According to harmonic transition-state theory on r²SCAN+rVV10//rev-vdW-DF2, the reaction SiH3SiH2* → SiH3* + SiH2* on Si-terminated NbSi2(10-12) (remark: the same calculation in rev-vdW-DF2 missed its lab check on barriers; the surface itself rearranges; the barrier may be far too high, as the path may not begin at the reactant's lowest pose) has a log10 of the forward rate constant in s⁻¹ (200 °C) of 3.2, a log10 of the forward rate constant in s⁻¹ (300 °C) of 5.0, a log10 of the forward rate constant in s⁻¹ (400 °C) of 6.2 and a log10 of the backward rate constant in s⁻¹ (300 °C, per site at unit coverages) of 2.4.

At the r²SCAN+rVV10 level, the reaction O-H* + (O)2Zr(NMe2)2* → (O)3Zr(NMe2)* + HNMe2 (later ligand exchange; following O-H* + Zr(NMe2)4 → O-Zr(NMe2)3* + HNMe2 and then O-H* + O-Zr(NMe2)3* → (O)2Zr(NMe2)2* + HNMe2; the grafted Zr is bonded to four O of the surface) on monoclinic ZrO2(-111) with a bridging hydroxyl coverage of 4.5 OH/nm² (1.33 nm² supercell) (remark: not checked against measurements; may be largely strain) shows a desorption energy of the gaseous product of 1.64 eV.

At the r²SCAN+rVV10 level, a free-standing (01-11) film of 2 cation layers cut from hexagonal (P-3m1) La2O3 (indexed on a 3.9 × 3.9 × 6.1 Å cell, bare) (remark: not checked against measurements) shows an effective coordination number in cation layer 1 (counted from the surface, mean of both faces) of 5.0.

At the scalar-relativistic r²SCAN level, an isolated pair of neutral Pd and Bi atoms (lowest electronic state found, the interaction energy over the bare nuclei's repulsion) (remark: not checked against measurements; lacks spin-orbit coupling, which matters here) shows a screening function (2 Å apart) of 4.55e-05, a screening function (2.2 Å apart) of -4.19e-05 and a screening function (2.4 Å apart) of -7.65e-05.

At the DFT-HSE06 level, Ti_Zn with added H near the a-Al2O3/a-InGaZn4O7 interface (in the amorphous InGaZn4O7, 2.3 Å away from interface 1) (remark: one site in one model; includes a wider rearrangement of the stack; not checked against measurements) shows a binding energy (positive if bound) relative to a free H atom (charge +2 before and after) of 2.02 eV, a binding energy (positive if bound) relative to a free H atom (Fermi level at the VBM of amorphous InGaZn4O7) of 4.69 eV, a binding energy (positive if bound) relative to a free H atom (Fermi level at mid-gap of amorphous InGaZn4O7) of 3.45 eV and a binding energy (positive if bound) relative to a free H atom (Fermi level at the CBM of amorphous InGaZn4O7) of 2.22 eV.

According to DFT-r2SCAN, wolfram (Im-3m) (sheared along [-1-11] on (112) with all other stress components relaxed to a constant 2 GPa hydrostatic tension, stress and strain in excess of their hydrostatic values) has a distance between the W-W neighbours that the load stretches most (at 0% shear strain) of 3.174 Å, a distance between the W-W neighbours that the load stretches most (at 1.4% shear strain) of 3.194 Å, a distance between the W-W neighbours that the load stretches most (at 3.5% shear strain) of 3.225 Å, a distance between the W-W neighbours that the load stretches most (at 7% shear strain) of 3.282 Å, a distance between the W-W neighbours that the load stretches most (at 10.5% shear strain) of 3.342 Å and a distance between the W-W neighbours that the load stretches most (at 14% shear strain) of 3.404 Å.

According to ωB97M-V/C-PCM//B3LYP-D4 with no outer waters and a literature proton hydration energy, the reaction [Ru(C3H4N2)(H2O)5]²⁺ ⇌ [Ru(C3H4N2)(OH)(H2O)4]⁺ + H⁺ in aqueous solution (ligand, in any protonation state: imidazole) (remark: the same calculation in ωB97M-V/SMD missed its lab check) has a pKa at 25 °C of 8.6.

According to r²SCAN+rVV10//rev-vdW-DF2, MoO2Cl2 adsorbed on the silicon-terminated (112) face of tetragonal MoSi2 already covered with 4.8 chlorine atoms per square nanometer (supercell area of 1.24 nm²) (remark: the same calculation in rev-vdW-DF2 missed its lab check on clean surfaces; the surface itself rearranges; the layer rearranges into a higher form than its reference, and a lower one may exist; an adsorbed state may be short-lived) has a change in adsorption energy from the clean surface (positive if weaker) of 1.45 eV.

According to ωB97X-D3(BJ), gaseous CFClBrI⁻ (doublet, anion of: bromochlorofluoroiodomethane) has a Hirshfeld charge on the C atom of -0.05 e, a Hirshfeld charge on the F atom of -0.11 e, a Hirshfeld charge on the Cl atom of -0.13 e, a Hirshfeld charge on the Br atom of -0.16 e, a Hirshfeld charge on the I atom of -0.55 e and a Hirshfeld spin population on the C atom of 0.39.

At the PBEsol ΔSCF on r²SCAN+rVV10 geometries level, a C atom (in C6H16HfN2; bonded to 2 H, N and C; C-N 1.45 Å, C-C 1.52 Å) of the adsorbed product of the step O-H* + O-Hf(NEtMe)3* → (O)2Hf(NEtMe)2* + HNEtMe (earlier: Hf(NEtMe)4 binds at O-H and loses NEtMe as HNEtMe) on hydroxylated α-Al2O3(0001) termination with 15.3 μ-OH/nm² (adsorption density 0.73 nm⁻²) (remark: its lab check passed, but had no case like this; the product may have lower forms) shows a core-level C 1s binding energy (from the vacuum level of the adsorbate-free surface, calibrated to one measured line) of 289.68 eV.

According to ωB97X-D3(BJ), gaseous Ru(allyl)Cl(CO)3 (name: (allyl)tricarbonylchlororuthenium) has a Hirshfeld charge on the Ru atom of 0.33 e, a Hirshfeld charge on the allyl ligand of -0.03 e, a Hirshfeld charge on the Cl atom of -0.35 e, a least positive Hirshfeld charge on one carbonyl ligand of -0.02 e and a most positive Hirshfeld charge on one carbonyl ligand of 0.03 e.

According to scalar-relativistic PBE0, the Te + Ta system (two neutral atoms in free space) (zero of energy at infinitely separated atoms, lowest electronic state obtained) (remark: not checked against measurements) has an interaction energy (0.4 Å apart) of 8273.2 eV, an interaction energy (0.45 Å apart) of 5704.4 eV, an interaction energy (0.5 Å apart) of 4062.0 eV, an interaction energy (0.6 Å apart) of 2212.1 eV, an interaction energy (0.7 Å apart) of 1264.1 eV and an interaction energy (0.8 Å apart) of 745.3 eV.

At the r²SCAN+rVV10 level, aniline adsorbed on fluorinated β-Ga2O3(010), with 2.9 terminal F and 8.7 bridging F per nm² (coverage 0.73 × 10¹⁴ cm⁻², molecular state) (remark: the surface is metastable, as it has a lower form; a bond of the surface opens) shows a deformation energy of the surface of 1.35 eV, a deformation energy of the adsorbate of 0.13 eV, an interaction energy of the deformed adsorbate and surface of -3.75 eV and a nonlocal dispersion term of the adsorption energy of -0.44 eV.

At the ωB97M-V/C-PCM//B3LYP-D4 level, H3O⁺-assisted Si–N scission of Si(NHSiH3)(OSiH3)(OH)-NHSiH3 (SiON cluster model) by HF in water (3 more waters included explicitly, 1 mol dm⁻³ etchant with its components already associated, proceeds associatively) (remark: this method missed its lab check) shows a Gibbs energy of the reactant complex relative to the separated reactants (25 °C) of 15.9 kJ/mol, a Gibbs energy of the first transition state relative to the separated reactants (Si-F forms and H transfer, 25 °C) of 21.1 kJ/mol, a Gibbs energy of the first intermediate relative to the separated reactants (adduct, 25 °C) of -10.7 kJ/mol, a Gibbs energy of the second intermediate relative to the separated reactants (adduct, 25 °C) of -3.9 kJ/mol, a Gibbs energy of the second transition state relative to the separated reactants (H transfer, 25 °C) of -7.0 kJ/mol and a Gibbs energy of the third intermediate relative to the separated reactants (adduct, 25 °C) of -38.9 kJ/mol.

According to PBEsol + non-self-consistent spin-orbit coupling on rescaled r²SCAN geometries, a free-standing (001) slab, 0.63 nm thick, of iridium monosilicide (Pnma) ([010] transport at 300 K, 8 atomic layers, two Si-terminated surfaces with an as-cut outer Si–Ir interlayer distance of 0.89 Å) (remark: not checked against measurements; very sensitive to the Fermi level) has a ballistic conductance per width of 3.22 G₀/nm, a ballistic conductance per cross-sectional area of 0.398 ×10¹⁵ S/m², a ratio to the bulk's ballistic conductance per area of 0.586 and a ratio to the bulk's conductivity (at the same constant relaxation time) of 0.408.

At the ωB97M-V/SMD//B3LYP-D4 level, the second transition state in the aqueous cleavage of the Si-N bond of Si(NH2)2F-NHSiH3 (a cluster model of silicon nitride) by acid hydrolysis with H3O⁺ (6 further explicit waters, etchant at 1 mol/L, associative path; at this point: 2 H transfers) shows a Si-N Wiberg bond order (bond to the leaving group) of 0.78, an intrinsic atomic orbital charge on the central Si of 1.82 e and an intrinsic atomic orbital charge on the leaving N of -1.18 e.